orthorhombic La₃Cu in Pnma by BEEF-vdW (remark: doubtful: it includes the strain energy of another functional's geometry) → relative total energy (Cmcm phase taken as zero) 18.27 meV/atom
hexagonal YGe in P6₃/mmc, initial structure: NiAs type by PET-OMAD-S (machine-learned potential) → relative total energy (Cmcm phase taken as zero) 399.2 meV/atom
rhombohedral CePt in R-3m by rSCAN (remark: doubtful: it includes the strain energy of another functional's geometry) → relative total energy (Cmcm phase taken as zero) 701.0 meV/atom
orthorhombic NbIr₂Co in Ama2 by RPA@r2SCAN → relative total energy (Cmcm phase taken as zero) 13.90 meV/atom
rhombohedral CuAl in R-3m by SCAN (remark: doubtful: it includes the strain energy of another functional's geometry) → relative total energy (Cmcm phase taken as zero) 96.17 meV/atom
cubic BrI in F-43m by DFT (LDA) (remark: doubtful: it includes the strain energy of another functional's geometry) → relative total energy (Cmcm phase taken as zero) 651.7 meV/atom
IrSn in R-3m by WC (remark: doubtful: it includes the strain energy of another functional's geometry) → relative total energy (Cmcm phase taken as zero) 301.1 meV/atom
tetragonal TiCoCu in I4mm by mBEEF (remark: doubtful: it includes the strain energy of another functional's geometry) → relative total energy (Cmcm phase taken as zero) 5.78 meV/atom
CsCl-type YPd by WC (remark: doubtful: it includes the strain energy of another functional's geometry) → relative total energy (Cmcm phase taken as zero) 33.21 meV/atom
cubic LaZn₂In in Fm-3m by DFT-PBEsol → relative total energy (Cmcm phase taken as zero) 68.51 meV/atom
tetragonal Hf₂FeSi in I-4m2 by r2SCAN+rVV10 (remark: doubtful: it includes the strain energy of another functional's geometry) → relative total energy (Cmcm phase taken as zero) 74.43 meV/atom
PbFBr in P4/nmm by SOGGA11 (remark: doubtful: it includes the strain energy of another functional's geometry) → relative total energy (Cmcm phase taken as zero) 118.1 meV/atom